Task: estimate the r2SCAN meta-GGA result for Ca₂BiO₆As (space group Cmc2₁, No. 36).
Answer: r2SCAN electronic dielectric constant 3.55

Q: What does r2SCAN+rVV10 give for CaGe3 (space group I4/mmm)?
A: The ρ_calc is 5.23 g/cc, the signed distance to the hull of all other phases (positive above) is 143 meV atom⁻¹, the atomisation energy per atom is 3.89 eV/atom and the total density of states (TDOS) at E_F is 0.37 per eV per atom.